Calculated properties

Compound	Functional	Specific resistance [fΩ m²]
a Σ19(116) grain boundary in Mo, second form, with S in hole 1	r2SCAN (CP2K, on a learned potential's structure, mesh ang: 28, transmission mesh ang: 130)	0.956
Σ5(210) copper grain boundary with the atom at its most crowded site removed	LDA (CP2K, on a learned potential's structure, mesh ang: 28, transmission mesh ang: 130)	0.143
Σ13(320) grain boundary in copper with oxygen segregated to interstitial site 3	r2SCAN (CP2K, on a learned potential's structure, mesh ang: 28, transmission mesh ang: 130)	0.708
(10-11) ruthenium grain boundary containing an interstitial carbon impurity in cavity 1	r2SCAN (CP2K, on a learned potential's structure, mesh ang: 28, transmission mesh ang: 130)	0.626
a Σ27(115) grain boundary in Cu with C in hole 2	r2SCAN (CP2K, on a learned potential's structure, transmission mesh ang: 130)	0.696
S-doped Cu Σ9(221) grain boundary (interstitial site 3)	r2SCAN (our DFT code, on a learned potential's structure, mesh ang: 28, transmission mesh ang: 130)	0.771